MnFeCoSb (P21/m, #11) by DFT (r2SCAN) → heat of formation 0.02 eV per atom
Hf4In3C2 (P3m1, #156) by DFT (r2SCAN) → heat of formation -0.64 eV per atom
Th2SiTe2 (R-3m) by r2SCAN+rVV10 → heat of formation -1.04 eV per atom
α-Zn2V2O7 (C2/c, #15) by r2SCAN+rVV10 → heat of formation -2.26 eV per atom
Co24OsPt23 (Cmmm, #65) by DFT (r2SCAN) → heat of formation -0.11 eV per atom
Ti9C8 (R-3, #148) by DFT (r2SCAN) → heat of formation -1.00 eV per atom
Sc4Ge3 (I-43d) by r2SCAN+rVV10 → heat of formation -0.95 eV per atom
HfMoN (P4/nmm, #129) by DFT (r2SCAN) → heat of formation -1.28 eV per atom
Ti3Ga2N2 (P-3m1, #164) by DFT (r2SCAN) → heat of formation -1.29 eV per atom
hcp In (P63/mmc, #194) by r2SCAN+rVV10 → heat of formation 0.01 eV per atom
Nb3B2 (P4/mbm, #127) by MS2 → heat of formation -0.65 eV per atom
Ag2HgSnTe4 (P-42m, #111) by DFT-PBEsol → heat of formation -0.08 eV per atom